Calculated properties

* (101) face of alpha-cristobalite SiO2 carrying 4.9 hydroxyls per square nanometre as single silanols, N atom (in C4H13N2Sn; bonded to 2 C and Sn; accepting an H bond from O; one of 2 alike) of the adsorbed product of the step O-Sn(NMe2)3* → O-SnH(NMe2)2* + MeN=CH2 (earlier: Sn(NMe2)4 binds at O-H and loses NMe2 as HNMe2), at a coverage of 0.61/nm²: r2SCAN+rVV10 (remark: the product may have lower forms) minimum N–C bond length 1.46 Å, length of the longest nitrogen–carbon bond 1.47 Å, nitrogen–tin bond length 2.04 Å, H···A distance as acceptor A in O–H···A 1.90 Å, height along the surface normal, measured from the adsorbate-free slab's topmost heavy atom 1.7 Å